Computed values

CdZnO2 (space group Pna21, #33), Cd vacancy by DFT-HSE06 -> transition level above valence band (+2/+1) 0.01 eV, transition level below conduction band (+2/+1) 1.59 eV, transition level above valence band (-1/-2) 1.00 eV, transition level below conduction band (-1/-2) 0.60 eV